Calculated properties

crystal & case & theory & remark & ΔH(298 K) relative to separated reactants [kJ mol⁻¹] \\
\hline
entrance-channel complex of gas-phase protonolysis, NiCl₂ + (CH₃)₂NNH₂ → Ni(CH₃N(CH₃)NH)Cl + HCl & triplet multiplicity & PW6B95-D3(BJ)//ωB97X-D3(BJ) & not checked against measurements & -129.9 \\
the reactant complex of the gas-phase protolysis Ta(N(CH3)2)5 + CH3CH(CH3)OH → Ta(CH3CH(CH3)O)(N(CH3)2)4 + HN(CH3)2 & singlet & r2SCAN-D4//ωB97X-D3(BJ) & not checked against measurements & -32.9 \\